Calculated properties

Within r2SCAN+rVV10, NbVO5 (space group Pmn21) (remark: doubtful: the cell and its end members may not have kept one structure) is found to have an energy of mixing ΔE_mix (reference states: V2O5 and Nb2O5, both in space group Pmmn) of 21.05 meV/atom.